Task: estimate the r²SCAN+U result for MnAlB3O7 in C2/m.
Answer: ρ_calc 3.79 g/cm³ and formation energy ΔEcp relative to the most competing phases 53 meV per atom

Q: What does r²SCAN+rVV10 give for AuSb4P5 in P-3m1?
A: The ρ_calc is 6.71 g/cm³, the formation energy ΔEcp relative to the most competing phases is 256 meV per atom, the atomization energy per atom is 3.05 eV per atom and the electronic DOS g(EF) is 0.36 per eV per atom.

Q: What does r²SCAN give for Sc6Ir2B in Immm?
A: The ρ_calc is 6.52 g/cm³, the formation energy ΔEcp relative to the most competing phases is 209 meV per atom, the atomization energy per atom is 5.52 eV per atom and the electronic DOS g(EF) is 0.63 per eV per atom.

Q: What does r²SCAN+rVV10 give for SnSe7 in P2?
A: The ρ_calc is 5.33 g/cm³, the formation energy ΔEcp relative to the most competing phases is 14 meV per atom and the atomization energy per atom is 2.95 eV per atom.

Q: What does r²SCAN give for CrAgGe2 in C2/m?
A: The ρ_calc is 7.60 g/cm³, the formation energy ΔEcp relative to the most competing phases is 76 meV per atom, the atomization energy per atom is 3.46 eV per atom and the electronic DOS g(EF) is 0.21 per eV per atom.

Task: estimate the r²SCAN result for CaZnSn2 in P3m1.
Answer: ρ_calc 5.35 g/cm³, formation energy ΔEcp relative to the most competing phases 9 meV per atom, atomization energy per atom 2.95 eV per atom and electronic DOS g(EF) 0.10 per eV per atom

Task: estimate the r²SCAN+rVV10 result for Mg2SnMoSe6 in P-1.
Answer: ρ_calc 5.28 g/cm³, formation energy ΔEcp relative to the most competing phases 77 meV per atom, atomization energy per atom 3.80 eV per atom and electronic DOS g(EF) 0.20 per eV per atom

Q: What does r²SCAN give for CrCoNiCuH4 in I-4m2?
A: The ρ_calc is 7.19 g/cm³, the formation energy ΔEcp relative to the most competing phases is 93 meV per atom, the atomization energy per atom is 3.18 eV per atom and the electronic DOS g(EF) is 0.28 per eV per atom.